Calculated properties

## Ta in place of one Mo atom in the top plane of the Mo(100) surface
r²SCAN+rVV10 on rescaled rev-vdW-DF2 geometries results
remark: the same calculation in rev-vdW-DF2 missed its lab check on pure metals
E_f(Ta_Mo) with respect to solid Ta and Mo: -0.35 eV
E_seg (vs. equivalent site 4.6 Å deep, negative when this site is preferred): 0.00 eV

## Si-terminated NiSi₂(111) slab with one Ta atom substituted for Si in its uppermost atomic plane, Ta relaxes off the site
RPBE on rescaled rev-vdW-DF2 geometries results
remark: the same calculation in rev-vdW-DF2 missed its lab check on pure metals
E_f(Ta_Si) with respect to solid Ta and Si: 0.56 eV
E_seg (vs. equivalent site 4.6 Å deep, negative when this site is preferred): -0.18 eV

## Al₃Ta(110) slab with one Ge atom substituted at the Ta site 4.0 Å below its Al-terminated surface, Ge relaxes off the site
rev-vdW-DF2 results
remark: this method missed its lab check on pure metals
E_f(Ge_Ta) with respect to solid Ge and Ta: 2.19 eV

## Pt in place of one Ni atom 4.0 Å below the Ni/Si-terminated NiSi(111) surface, axes b < a < c
RPBE on rescaled rev-vdW-DF2 geometries results
remark: the same calculation in rev-vdW-DF2 missed its lab check on pure metals
formation energy of substitutional Pt on the Ni site, referenced to solid Pt and ferromagnetic solid Ni: -0.26 eV

## Si-terminated PtSi(011) slab with one Mo atom substituted for Si in its uppermost atomic plane, axes b < a < c, Mo relaxes off the site
RPBE on rescaled rev-vdW-DF2 geometries results
remark: the same calculation in rev-vdW-DF2 missed its lab check on pure metals
E_f(Mo_Si) with respect to solid Mo and Si: 2.66 eV
E_seg (vs. equivalent site 5.1 Å deep, negative when this site is preferred): -0.37 eV

## Hf-doped Rh(110) (one substitutional dopant, site 1.2 Å below the surface)
rev-vdW-DF2 results
remark: this method missed its lab check on pure metals
E_f(Hf_Rh) with respect to solid Hf and Rh: -2.89 eV
E_seg (vs. equivalent site 5.2 Å deep, negative when this site is preferred): -0.38 eV

## Cl substituting for one Co atom at a depth of 0.2 Å in Al/Co-terminated CoAl(110), Cl relaxes off the site
RPBE on rescaled rev-vdW-DF2 geometries results
remark: the same calculation in rev-vdW-DF2 missed its lab check on pure metals
substitution energy with Cl referenced to HCl(g) − ½ H₂(g) and Co to ferromagnetic bulk Co: -0.56 eV
E_seg (vs. equivalent site 4.1 Å deep, negative when this site is preferred): -5.90 eV

## I substituting for one Ir atom at a depth of 4.4 Å in Al/Ir-terminated IrAl(110)
RPBE on rescaled rev-vdW-DF2 geometries results
remark: the same calculation in rev-vdW-DF2 missed its lab check on pure metals
E_sub (I from HI(g) − ½H₂(g), Ir to Ir(s)): 7.30 eV

## single Sb-for-Pd substitution in the uppermost atomic plane of Pd(111)
r²SCAN+rVV10 on rescaled rev-vdW-DF2 geometries results
remark: the same calculation in rev-vdW-DF2 missed its lab check on pure metals
E_form(Sb_Pd) with respect to SbH₃(g) − 3/2 H₂(g) and solid Pd: -4.16 eV
E_seg (vs. equivalent site 4.5 Å deep, negative when this site is preferred): -0.66 eV

## Al/Ni-terminated (110) face of NiAl with one zinc atom substituted at a top-layer aluminum site
rev-vdW-DF2 results
remark: this method missed its lab check on pure metals
E_f(Zn_Al) with respect to solid Zn and Al: 0.67 eV
E_seg (vs. equivalent site 4.2 Å deep, negative when this site is preferred): -0.10 eV

## F in place of one Si atom 0.5 Å below the Si-terminated tetragonal WSi2(112) surface, F relaxes off the site
rev-vdW-DF2 results
remark: this method missed its lab check on pure metals; a whole plane shifted sideways, so it may depend on the slab's size; metastable, as the impurity lies lower away from the site
E_sub (F from HF(g) − ½H₂(g), Si to Si(s)): -0.07 eV
E_seg (vs. equivalent site 4.4 Å deep, negative when this site is preferred): -3.40 eV

## single Zr-for-Al substitution 4.9 Å under the mixed Al–Sc termination of Al₃Sc(111)
rev-vdW-DF2 results
remark: this method missed its lab check on pure metals
E_f(Zr_Al) with respect to solid Zr and Al: 1.09 eV

## Si-terminated NbSi₂(10-12) slab with one I atom substituted for Si in its uppermost atomic plane, I relaxes off the site
BEEF-vdW on rescaled rev-vdW-DF2 geometries results
remark: the same calculation in rev-vdW-DF2 missed its lab check on pure metals
E_sub (I from HI(g) − ½H₂(g), Si to Si(s)): -1.14 eV
E_seg (vs. equivalent site 4.1 Å deep, negative when this site is preferred): -4.51 eV

## ScSi(010) slab with one O atom substituted at the Si site 0.4 Å below its Sc-terminated surface, axes c < a < b, O relaxes off the site
r²SCAN+rVV10 on rescaled rev-vdW-DF2 geometries results
remark: the same calculation in rev-vdW-DF2 missed its lab check on pure metals; metastable, as a structure with a displaced host atom lies lower
formation energy of substitutional O on the Si site relative to H₂O(g) − H₂(g) and Si(s): -0.47 eV
E_seg (vs. equivalent site 5.4 Å deep, negative when this site is preferred): -0.53 eV

## single B-for-Ru substitution in the uppermost atomic plane of Ru(0001)
BEEF-vdW on rescaled rev-vdW-DF2 geometries results
remark: the same calculation in rev-vdW-DF2 missed its lab check on pure metals
E_form(B_Ru) with respect to BH₃(g) − 3/2 H₂(g) and solid Ru: -0.25 eV
E_seg (vs. equivalent site 4.2 Å deep, negative when this site is preferred): -1.38 eV

## single O-for-Co substitution 3.8 Å under the mixed Co–Si termination of CoSi₂(110), O relaxes off the site
RPBE on rescaled rev-vdW-DF2 geometries results
remark: the same calculation in rev-vdW-DF2 missed its lab check on pure metals
ΔE_subst with H₂O(g) → O + H₂(g) as the O source and ferromagnetic Co(s) as the Co sink: 2.24 eV

## Ni_Mo in MoSi₂(112) (tetragonal, Si-terminated, site depth 3.1 Å)
RPBE on rescaled rev-vdW-DF2 geometries results
remark: the same calculation in rev-vdW-DF2 missed its lab check on pure metals
energy of substituting an atom from ferromagnetic solid nickel for molybdenum, with the removed atom going to solid molybdenum: 1.27 eV
E_seg (vs. equivalent site 5.0 Å deep, negative when this site is preferred): -0.53 eV

## I-doped Ir(100) (one substitutional dopant, site 1.8 Å below the surface), I relaxes off the site
RPBE on rescaled rev-vdW-DF2 geometries results
remark: the same calculation in rev-vdW-DF2 missed its lab check on pure metals; the real surface reconstructs, unlike this one; metastable, as the impurity lies over 1 eV lower away from the site
E_sub (I from HI(g) − ½H₂(g), Ir to Ir(s)): 4.11 eV
E_seg (vs. equivalent site 3.8 Å deep, negative when this site is preferred): -0.89 eV

## Ga in place of one Mo atom 0.6 Å below the Si-terminated Mo3Si(110) surface
RPBE on rescaled rev-vdW-DF2 geometries results
remark: the same calculation in rev-vdW-DF2 missed its lab check on pure metals
E_form(Ga_Mo) with respect to GaH₃(g) − 3/2 H₂(g) and solid Mo: -0.42 eV
E_seg (vs. equivalent site 4.1 Å deep, negative when this site is preferred): -0.75 eV

## Ga-doped Cu(100) (one substitutional dopant, site 1.8 Å below the surface)
r²SCAN+rVV10 on rescaled rev-vdW-DF2 geometries results
remark: the same calculation in rev-vdW-DF2 missed its lab check on pure metals
E_form(Ga_Cu) with respect to GaH₃(g) − 3/2 H₂(g) and solid Cu: -1.90 eV
E_seg (vs. equivalent site 5.4 Å deep, negative when this site is preferred): 0.09 eV

## aluminum in place of an tantalum atom in amorphous TaC, mean over sites
PBEsol on r²SCAN geometries results
remark: not checked against measurements; a learned potential made the glass
site-substitution energy against elemental bulk Al and Ta: 1.86 eV

## Rh on Ta's site in amorphous TaB2, mean over sites
PBEsol on r²SCAN geometries results
remark: not checked against measurements; a learned potential made the glass
site-substitution energy against elemental bulk Rh and Ta: 1.19 eV

## CsCl-type RuSi(110) slab with one W-for-Si substitution 4.2 Å below its Ru/Si-terminated surface
BEEF-vdW on rescaled rev-vdW-DF2 geometries results
remark: the same calculation in rev-vdW-DF2 missed its lab check on pure metals
E_f(W_Si) with respect to solid W and Si: 2.14 eV

## gold in place of an copper atom in amorphous Cu₅₀Ta₅₀, mean over sites
RPBE on r²SCAN geometries results
remark: not checked against measurements; a learned potential made the glass; only 2 sites gave a value
site-substitution energy against elemental bulk Au and Cu: -0.01 eV